Simulation summary

When the Sr₂Sc₂Bi₂S (100) surface [I4/mmm] (7.3 Å thick layer) is calculated with HSE06 hybrid DFT, the DOS within ~0.2 eV of EF is 0.435 states/eV per atom.
When the (11-20) surface of BaAuO2 [R-3m] (4.2 Å film) is calculated with SevenNet-l3i5 (machine-learned potential), the surface energy is 0.37 J m⁻².
When the Sb_As defect (site 3 of 3) in Al₇P₂As₅ [Imm2] (1 out of 10) is calculated with HSE06 hybrid DFT, the computed widest band gap in the vicinity of the Fermi level is 1.781 eV and the computed highest occupied to lowest unoccupied eigenvalue gap is 1.781 eV.
We ran PET-MAD-S 1.6 (machine-learned potential) on Ti₂Ta₄Nb [P1̄] and found that its lowest optical phonon frequency at Γ (imaginary shown as negative) is 55.10 1/cm.
When the Nb_Sc defect in ScAg₃Al₂ [P6₃/mmc] (1 out of 6) is calculated with r2SCAN+SOC, the DOS within ~0.4 eV of EF is 0.419 states/eV per atom.
We ran HSE03 on the Va_As⁰ defect in La₆As₂P₃S [C2/m] (simulation box of 36 atoms) and found that its DOS within ~0.4 eV of EF is 0.304 states/eV per atom.
We ran HSE12s+SOC on a (100) film of SrPdZnSn₂ (thickness: approx. 9 Å, indexing: ordered cell) and found that its computed electronic band gap is 0.00 eV.
We ran HSE06 hybrid DFT on Mg₂InCuAl₃Ge₂ [Amm2] and found that its computed electronic band gap is 0.00 eV.
When YSc₂Al [P4/mmm] is calculated with r2SCAN meta-GGA, the DOS within ~0.4 eV of EF is 1.190 states/eV per atom.
We ran r2SCAN meta-GGA on a (100) film of V₂MnPd₈ (approximately 13 Å thick, indexed in the ordered unit cell, with Ag on the outermost Pd sites) (remark: doubtful) and found that its work function φ is 3.85 eV.
We ran PET-MAD-S 1.6 (machine-learned potential) on the Va_Al⁰ defect in TaPd₅Al [P4/mmm] (28-atom supercell, referenced to the pure elements) and found that its ΔEf is 2.48 eV.
When the In₃PAs₂ (101̄0) surface [P3̄m1] (6.8 Å thick layer) is calculated with MS-B86bl (remark: doubtful), the DOS within ~0.2 eV of EF is 0.309 states/eV per atom.